With r²SCAN, we obtain for an ordered alloy with Ga on 1 of 8 In sites in InP in F-43m (neutral In7GaP8 cell of symmetry F-43m, in tension along [111], other stresses relaxed) a distance between the Ga-P neighbours that the load stretches most (at 0% tensile strain) of 2.425 Å, a distance between the Ga-P neighbours that the load stretches most (at 1% tensile strain) of 2.441 Å, a distance between the Ga-P neighbours that the load stretches most (at 2.5% tensile strain) of 2.466 Å, a distance between the Ga-P neighbours that the load stretches most (at 5% tensile strain) of 2.519 Å, a distance between the Ga-P neighbours that the load stretches most (at 7.5% tensile strain) of 2.586 Å and a distance between the Ga-P neighbours that the load stretches most (at 10% tensile strain) of 2.670 Å.